DFT results

r²SCAN+rVV10 predicts that the (011) surface plane of orthorhombic Cd1 Cs1 Se3 Sm1 in Cmcm, #63 has a surface energy of 0.49 J/m2. r²SCAN+rVV10 predicts that the (101) surface of PbTeO3 in P41 (remark: may be polar) has a surface energy of 0.60 J/m2.